Simulation summary

CsNaThBr₆ [P-31c, no. 163]; r²SCAN+rVV10; E above hull 52 meV atom⁻¹; cohesion energy 3.85 eV/atom; density 3.87 g/cm³; formation energy per atom including spin-orbit coupling -1.939 eV/atom
Ca₂MnPd₃Ge₄ [P-4m2, no. 115]; DFT-r2SCAN; bulk modulus B0 91 GPa